We ran DFT-PBEsol on SrPbF4 (P4/mmm) and found that its vt (polycrystal) is 2.149 km/s and its Debye temperature ΘD from the average sound velocity is 281.7 K.
When Al2PN (P-4m2) is calculated with PET-OMAD-S (machine-learned potential), the vt (polycrystal) is 4.857 km/s and the Debye temperature ΘD from the average sound velocity is 656.0 K.
When Al3PAs2 (P3m1) is calculated with DFT-PBEsol, the vt (polycrystal) is 3.550 km/s and the Debye temperature ΘD from the average sound velocity is 419.1 K.
When SrCdO2 (P4/mmm) is calculated with DFT-PBEsol, the vt (polycrystal) is 3.022 km/s and the Debye temperature ΘD from the average sound velocity is 406.8 K.
We ran DFT-PBEsol on CdHg3S4 (P-43m) and found that its vt (polycrystal) is 1.532 km/s and its Debye temperature ΘD from the average sound velocity is 175.2 K.
We ran DFT-PBEsol on Sc4Sb3P (Pm-3m) and found that its vt (polycrystal) is 2.881 km/s and its Debye temperature ΘD from the average sound velocity is 335.8 K.
We ran Stillinger-Weber (force field) on Hg4TeS3 (P-43m) and found that its vt (polycrystal) is 1.623 km/s and its Debye temperature ΘD from the average sound velocity is 180.9 K.
When GaAs (-1% uniaxial strain parallel to [110]) is calculated with DFT-PBEsol, the vt (polycrystal) is 2.849 km/s and the Debye temperature ΘD from the average sound velocity is 333.2 K. As measured, unstrained GaAs (F-43m) has a transverse speed of sound of 3.35 km/s (300 K). As measured, unstrained GaAs (cubic, F-43m) has a Debye temperature of 344 K.
We ran DFT-PBEsol on Mg4SiGe (P4/mmm) and found that its vt (polycrystal) is 4.100 km/s and its Debye temperature ΘD from the average sound velocity is 485.8 K.
We ran DFT-PBEsol on ScInAlN3 (P3m1) (+1% uniaxial strain parallel to [0001]) and found that its vt (polycrystal) is 4.589 km/s and its Debye temperature ΘD from the average sound velocity is 687.4 K.
When LaLuV2O8 (I-4m2) is calculated with PET-OMAD-S (machine-learned potential), the vt (polycrystal) is 2.813 km/s and the Debye temperature ΘD from the average sound velocity is 386.9 K.
When TiNbC2 (P4/mmm) is calculated with PET-OMAD-S (machine-learned potential), the vt (polycrystal) is 4.942 km/s and the Debye temperature ΘD from the average sound velocity is 745.6 K.